When MoZr2HfN4 (C2, no. 5) is calculated with r2SCAN, the volume is 11.5 Å³ per atom.
When GaBN2 (P3m1, no. 156) ((0001) plane strained biaxially by -1%) is calculated with PBEsol, the hole mass (harmonic mean over directions) is 0.719 m_e, the energy relative to the unstrained cell is 3.038 meV/atom and the mean in-plane stress, positive in tension is -5.522 GPa.